{"formula": "Y2MnN3", "sg": "No. 71", "xc": "r²SCAN", "valence-band separation E_v1 − E_v2 within the VBM spin channel [eV]": 0.03}
{"formula": "Ba3WN4", "sg": "No. 61", "xc": "r²SCAN", "single-crystal elastic constant C11 [GPa]": 88.1, "single-crystal elastic constant C12 [GPa]": 20.9, "single-crystal elastic constant C13 [GPa]": 40.2, "single-crystal elastic constant C22 [GPa]": 68.3, "single-crystal elastic constant C23 [GPa]": 36.8, "single-crystal elastic constant C33 [GPa]": 106}